Computed values

* a-GaZnO (Ga:Zn = 2:1), Ga atom (bonded to 4 O; 3.00 Å from the defect) at an O vacancy holding two H (charge 0; as two H on metals; the missing O was bonded to 2 Ga and 1 Zn; nearest metals Ga at 1.7 Å, Zn at 1.8 Å, Ga at 2.1 Å, Ga at 3.0 Å and Ga at 3.3 Å): r2SCAN (remark: not checked against measurements; a learned potential made the glass; with the core hole its sign may differ) ΔEB(Ga 1s, initial state) with respect to the pristine-film Ga average -0.36 eV, ΔEB(Ga 1s, initial state) with respect to the same site in the defect-free cell -0.07 eV
* a-GaZnO (Ga:Zn = 5:1), Ga atom (bonded to 4 O; 3.31 Å from the defect) at an O vacancy holding two H (charge 0; as two H on metals; the missing O was bonded to 2 Ga and 1 Zn; nearest metals Ga at 1.7 Å, Ga at 1.9 Å, Zn at 2.0 Å, Ga at 3.0 Å and Ga at 3.2 Å): r2SCAN (remark: not checked against measurements; a learned potential made the glass; with the core hole its sign may differ) ΔEB(Ga 1s, initial state) with respect to the pristine-film Ga average 0.01 eV, ΔEB(Ga 1s, initial state) with respect to the same site in the defect-free cell -0.14 eV